Simulation summary

According to PET-OMat-S (machine-learned potential), AgCuAl (space group Cc, #9) has a lowest optical-branch frequency at the BZ center (negative for an imaginary mode) of 79.02 cm⁻¹.
According to PET-OMat-S (machine-learned potential), BaGa (space group R-3m) (+3% uniaxial strain along [11-20]) has an E_strained − E_unstrained of 4.238 meV per atom and a uniaxial normal stress (compression negative) of 1.057 GPa.
According to HSE06, Be2ZnHgS4 (space group P-42m, #111) (remark: without LO-TO splitting) has a highest optical phonon frequency at Γ of 547 cm⁻¹.
According to PET-MAD-S 1.6 (machine-learned potential), BaCuAs2 (space group Cmcm, #63) (-1% biaxial strain in the (001) plane) has a mean atomic volume of 22.4 Å³ per atom.
At the r2SCAN level, Ti2BP (space group P63/mmc, #194) shows a theoretical density of 4.239 g/cm³, an average nearest-neighbor distance of 2.330 Å, a unit-cell edge length a of 3.282 Å, a lattice constant c of 11.55 Å and an average nearest-neighbor distance at the 6-coordinate Ti site of 2.387 Å.
At the HSE06 level, Co2Zn2Ge (space group P-3m1, #164) (-0.8% uniaxial strain along [11-20]) shows an electronic density of states near the Fermi level (within about 0.2 eV) of 0.372 states/eV per atom, an E_strained − E_unstrained of 0.499 meV per atom and a uniaxial normal stress (compression negative) of -1.469 GPa.
At the PBEsol level, La3PbO2 (space group Fmmm, #69) shows an electronic density of states near the Fermi level (within about 0.4 eV) of 0.463 states/eV per atom and a highest phonon frequency at q = 0 for the cell used in the calculation of 365.5 cm⁻¹.
At the r2SCAN+rVV10 level, GeO (space group Pmn21, #31) shows a theoretical bandgap energy of 1.24 eV.
According to PET-OMAD-S (machine-learned potential), AgCu (space group P4/nmm, #129) has a formation energy of 0.06 eV atom⁻¹.
According to PBEsol, Co2AgSi2 (space group P4/mbm) has a bulk modulus B_0 of 206 GPa.
According to vdW-DF-cx, Ga4SeSTe4 (space group P1, #1) has an electron effective mass of 0.24 mₑ.
At the PBE0@PBE level, phase III KNO3 shows a theoretical smallest direct gap of 5.968 eV.
At the HSE06 level, CaMgGe (space group P4/nmm) shows a theoretical bandgap energy of 0.48 eV.
According to HSE06, CdHgZn2Te4 (space group Cm) (+2% uniaxial strain along [100], other dimensions held) has an average nearest-neighbor distance of 2.724 Å, a shortest center-to-vertex distance in the Cd coordination polyhedron of 2.831 Å and a maximum first-shell bond length around cadmium of 2.863 Å.
According to HSE06+D3(BJ), BiIn2ScTe6 (space group Cm, #8) has a theoretical smallest direct gap of 1.031 eV.
According to optB86b-vdW, GaAlB2N4 (space group Amm2) has a G_VRH of 177.1 GPa, a polycrystalline Young's modulus (Hill) of 432.7 GPa, a ν (Hill average) of 0.222, a H_V (empirical estimate) of 26.74 GPa and an aggregate compressional wave velocity V_P of 10.66 km/s.